First-principles data

[TASK] missing O atom with H added, near the boundary of amorphous HfO2 on amorphous In2O3, in the amorphous HfO2, 0.0 Å away from interface 1 (remark: one site in one model; one charge is only metastable; the glass itself may hold the carrier; the passivant doesn't stay bonded at the defect; the defect moves or rebonds away from this site; its depth differs with its charge; the same calculation in HSE06 missed its lab check): Fermi level above the amorphous In2O3 VBM at which charge states +3 and +1 have equal formation energy = 2.30 eV